monolayer SnS2 on a polar monolayer of CuInP2Se6, √3×√3 on 1×1 cells, rotated by 30°, the polar layer strained to fit, the polar layer's dipole towards SnS2, which lies on its side with the Cu by rev-vdW-DF2 (remark: not checked against measurements; sensitive to the choice of valence shells) -> interlayer binding energy per unit area 18.61 meV Å⁻², vertical distance between the nearest atomic planes of adjacent layers 3.060 Å
gaseous Ni(PF3)4, name: tetrakis(trifluorophosphine)nickel by binary-encounter-Bethe (BEB) theory on G0W0 levels//ωB97X-D3(BJ) (remark: not checked against measurements) -> total ionization cross section at an incident electron energy of 70 eV 24.8 Å², total ionization cross section at an incident electron energy of 100 eV 26.7 Å², total ionization cross section at an incident electron energy of 200 eV 24.8 Å², total ionization cross section at an incident electron energy of 500 eV 16.7 Å², total ionization cross section at an incident electron energy of 1000 eV 10.7 Å²